Cu (111), bare, reaction Ta(NMe2)5 → C10H29N5Ta* + H* (by C-H scission; Ta(NMe2)5 = pentakis(dimethylamido)tantalum) at a full inhibitor layer of butanethiol (bound by BuSH → C4H9S* + ½ H2; 6.1 per nm²), 1.48 nm² slab cell, gas phase at 10 Pa; transition-state theory on optB88-vdW//r²SCAN+rVV10 (remark: not checked against measurements; a surface atom is drawn up, over an unknown barrier; from a constrained structure, not a true saddle; with estimated vibrations); log10 of the rate constant of the reaction from the adsorbed state in s⁻¹ (250 °C) -31.2
hydroxylated (0001) surface of hexagonal La2O3 with 10.0 OH groups per nm², reaction O-H* + SiMe3(NMe2) → O-SiMe3* + HNMe2 (SiMe3(NMe2) = (dimethylamino)trimethylsilane), 1.20 nm² slab cell, gas phase at 10 Pa; transition-state theory on rev-vdW-DF2//r²SCAN+rVV10 (remark: this method missed its lab check on sticking probabilities; the slab has a lower form; the surface has many forms, and lower ones may exist); Arrhenius activation energy of the reaction from the adsorbed state (250 °C) 1.01 eV; log10 of the rate constant of the reaction from the adsorbed state in s⁻¹ (250 °C) 0.9; log10 of the reverse rate constant in s⁻¹ (250 °C) -8.3; log10 of the reaction probability per collision (250 °C) -11.7
clean m-HfO2(-111), surface O atom (bonded to Hf, and to W of the adsorbate; 0.6 Å above the adsorbate-free surface's top heavy atom) beside reacted WF6 (split into F5W (on Hf and O) and F (on Hf)), coverage = 0.76/nm2; r²SCAN on r²SCAN+rVV10 geometries (remark: other products may be lower); Bader charge of O (ground state) -1.05 e; Bader charge of O (with the core hole, counting its charge) -0.68 e
gas-phase reaction TaCl4Br → TaCl4 + Br; PBE0-D3(BJ); bond dissociation enthalpy at 298 K 284.2 kJ/mol; reaction entropy at 298 K and 1 bar 139 J/(mol K)
rhombohedral tetratin triphosphide (Sn4P3) [R-3m], r2SCAN-relaxed structure; r²SCAN + Boltzmann transport with a constant relaxation time (remark: this method missed its lab check on Hall coefficients for a constant mean free path; the mean Hall coefficient's sign depends on the scattering that is assumed); ordinary weak-field Hall coefficient at 295 K (negative if electron-like) (field along a) -2.29 ×10⁻¹⁰ m³/C; ordinary weak-field Hall coefficient at 295 K (negative if electron-like) (field along c) -3.74 ×10⁻¹⁰ m³/C; ordinary weak-field Hall coefficient at 295 K (negative if electron-like) (averaged over directions) -2.77 ×10⁻¹⁰ m³/C
O vacancy in amorphous In–Ga–Zn–O with a cation ratio In:Ga:Zn of 4:2:3, sample #1 (168 atoms), Fermi level at the CBM, relative to ½O2; HSE06 (relaxed in HSE06) (remark: a learned potential made the glass; not checked against measurements); formation energy at the most stable site (charge 0) 2.71 eV
cubic elemental tantalum (Ta) [Im-3m], [221] tensile deformation with full transverse and shear relaxation; RPBE (remark: the same calculation in r2SCAN missed its lab check; in r2SCAN an instability sets in before the peak); ideal tensile strength (first peak of the true stress) 24.3 GPa
InP [F-43m], coherent twin boundary on (111), a rotation twin, under 2% compressive biaxial strain in the plane, repeated every 34 Å; r2SCAN (remark: not checked against measurements); calculated band gap without the fault 1.083 eV
gaseous SnEtCl⁻, doublet, anion of: chloro(ethyl)tin; ωB97X-D3(BJ); Sn-C distance (center to ligand) 2.221 Å; Sn-Cl distance 2.518 Å; C-Sn-Cl angle 91 degrees
an O vacancy with 2 N in place of 2 O beside it near the interface of amorphous Al2O3 on amorphous In3GaZn2O8, 0.4 Å into the amorphous Al2O3 from interface 1; HSE06 (remark: one site in one model; the glass itself may hold the carrier; this method missed its lab check); transition level above valence band of amorphous In3GaZn2O8 (+1/0) 1.61 eV
bare (0001)-oriented cobalt surface, surface Co atom (bonded to 9 Co, and to 2 C of the adsorbate; 0.1 Å above the adsorbate-free surface's top heavy atom; one of 2 alike) beside intact adsorbed pyrrole, coverage = 1.19/nm2; RPBE ΔSCF on r²SCAN+rVV10 geometries (remark: its lab check passed, but had no case like this; its calibration, in a metal, may not carry over; about the mean of a spin-split line); core-level Co 2p3/2 binding energy (from the Fermi level, calibrated to one measured line) 778.24 eV
amorphous In-Ga-Zn oxide (In:Ga:Zn = 1:2:1), O atom (bonded to 2 Ga and 2 Zn at 1.90 to 2.14 Å), defect-free, quenched sample 2; r²SCAN with semicore states (remark: such values missed their lab check; a learned potential made the glass); quadrupole coupling C_Q of ¹⁷O -2.82 MHz
orthorhombic hafnium zirconate (HfZrO4) [Cmmm], interstitial titanium; G0W0@r²SCAN + r²SCAN relaxation energies (remark: a lower state may be missing; less sure for a partly filled d or f shell; the carriers may be the host's own; a charge may not be stable; the host's gap may be too narrow; a doubtful quasiparticle; not converged with the cell's size; not checked against measurements); transition level above valence band (-1/-2) 5.26 eV
zinc-blende GaP [F-43m], Co on Ga's site, in its lowest form at each charge; r2SCAN (remark: not checked against measurements); transition level above valence band (0/-1) 0.17 eV; pressure coefficient of the transition level's height above the valence band (0/-1) 9 meV/GPa; pressure coefficient of the transition level's depth below the conduction band (0/-1) -28 meV/GPa [measured: GaP (zincblende, F-43m): defect level above the valence band 0.41 eV (for Co, acceptor)]
the gas-phase reaction AsH2(NMe2) → AsH + HNMe2; PBE0-D3(BJ) (remark: not checked against measurements); reaction enthalpy at 298 K 126.3 kJ/mol; reaction entropy at 298 K and 1 bar 147 J/(mol K)
bare cubic TaN(100), distorted, Mo atom (bonded to 6 F, and to N of the surface) of intact adsorbed MoF6, coverage 0.65 per nm²; PBEsol ΔSCF on r²SCAN+rVV10 geometries (remark: its lab check passed, but had no case like this; the thin slab distorts; the surface is metastable, as it has a lower form; the slab is probably too thin, so it may be 0.4 eV off; its calibration, in a metal, may not carry over; at best metastable, as a reacted form is lower; less sure for a transition metal in a compound); core-level Mo 3d5/2 binding energy (from the Fermi level, calibrated to one measured line) 229.97 eV